DFT results

Task: estimate the HSE06 ΔSCF on r2SCAN+rVV10 geometries result for a surface Zn atom (bonded to 3 O, and to O of the adsorbate; 1.5 Å below the adsorbate-free surface's top heavy atom) beside the adsorbed product of the step O-ZnMe* + H2O → O-Zn(OH)* + CH4 (earlier: ZnMe2 binds at O-H and loses Me as CH4) on hydroxyl-terminated wurtzite ZnO(0001) with bridging OH at a surface density of 5.6 nm⁻² (adsorbate coverage of 0.92 per nm²) (remark: its lab check passed, but had no case like this; the slab has an unscreened polarization field; the slab's own field lowers the top's lines by roughly 0.2 eV against the substrate's; the product may have lower forms).
Answer: core-level Zn 2p3/2 binding-energy shift (relative to the substrate's own line) 0.09 eV